DFT results

crystal  symmetry  case  functional  remark  room-temperature resistivity [micro-ohm cm]  observed
NbO  Pm-3m  -0.5% uniaxial strain along [111]  r²SCAN  -  18.3  unstrained NbO (Pm-3m): resistivity = 20 μΩ cm (300 K, approximate, NbOx with x 0.98 to 1.02)
rhombohedral VPdS₂  R-3m, #166  -  r²SCAN  -  31.8  -
orthorhombic TaVN₂  Pmma, #51  -  PBEsol  -  22.8  -
C54 TiSi₂  -  -  r²SCAN  -  11.2  resistivity = 15 μΩ cm (C54)
orthorhombic Pd₃Cu  Pmmm, #47  -  PBEsol  -  13.8  -
orthorhombic LaZn₃  Pmmn, #59  -  r²SCAN  -  50.4  -
trigonal TiTaNbC₃  P-3m1, #164  -  r²SCAN  -  24.7  -
orthorhombic TaNbMo  Imma, #74  -  PBEsol  -  17.4  -
TiMoC  Pmn21  -  r²SCAN  doubtful  48.5  -
orthorhombic Hf₃TaC₄  Pmmm, #47  -  PBEsol  -  13.9  -
LaNiZnGe2  I-4m2  on the lattice of LaPdZnGe2  r²SCAN  -  38.3  -
cubic TaZn₃  Pm-3m, #221  -  PBEsol  -  10.8  -
Ti2CSi  Imm2  -  PBEsol  doubtful: the cells may differ in a second way, such as a distortion that only some of them made, so their differences needn't come from the stated change  68.9  -
WZrTi2N4  Pmm2  -  PBEsol  -  32.1  -
hexagonal PtAu  P6₃/mmc, #194  -  PBEsol  -  5.7  Au0.5Pt0.5 (alloy): resistivity = 43.5 μΩ cm (quenched single-phase solid solution, approximate maximum near 50% Au)
tetragonal RuRh₄Al₅  P4/mmm, #123  on the lattice of RuCo4Al5  PBEsol  -  3.8  -
tetragonal ScPdIn₂  P4/mmm, #123  -  r²SCAN  -  24.2  -
orthorhombic Zr₂O  Pnnm, #58  -  PBEsol  -  36.1  -
tetragonal ZnAg₅  P4/mmm, #123  -  r²SCAN  -  3.3  -
orthorhombic NbVN₂  Pmm2, #25  3 + 3 superlattice  PBEsol  doubtful  37.0  -
tetragonal HfTi₅C₃N₃  P4mm, #99  -  PBEsol  -  22.1  -
Y2Ir2In  Immm  -  PBEsol  -  46.8  -
cubic MoZn₇  Fm-3m, #225  -  r²SCAN  -  17.2  -
orthorhombic Hf₂ZrMoSi₂  Fmm2, #42  -  r²SCAN  -  43.8  -
LaAu4In2  I4/mmm  -  r²SCAN  -  25.8  -
orthorhombic Zr₂WSi₆  C222, #21  -  r²SCAN  -  20.3  -
Hf2TiZrN4  P2/m  -  r²SCAN  -  23.1  -
MoAlSi  P3212  on the lattice of TaAlSi  r²SCAN  -  67.6  -
trigonal Nb₃W₂Mo₄  P-3m1, #164  -  PBEsol  -  5.1  -
orthorhombic Mo₂RuNi  Pmm2, #25  -  PBEsol  -  29.9  -
tetragonal MoIrGeSi  P4mm, #99  -  PBEsol  -  28.8  -
rhombohedral Ti₂In₂N  R-3m, #166  -  PBEsol  -  28.7  -